formula; symmetry; theory; remark; net magnetic moment μ [μB/atom]
hexagonal WTaC2; No. 194; r2SCAN meta-GGA; -; 0.0
rhombohedral VMg2P3N8; No. 146; r2SCAN meta-GGA; -; 0.0
PaRuGe; Pnma; r2SCAN meta-GGA; -; 0.0
2H-GaAgO2; -; r²SCAN+rVV10; -; 0.0
MgMo2N4H2; P-3m1; r²SCAN+rVV10; -; 0.0
Po3Se4; P2/c; r²SCAN+rVV10; the magnetic order is undecided; 0.1
rhombohedral BiMg3Sb; No. 160; HSE06+D3; -; 0.0
hexagonal HgKSb; No. 194; r²SCAN+rVV10; -; 0.0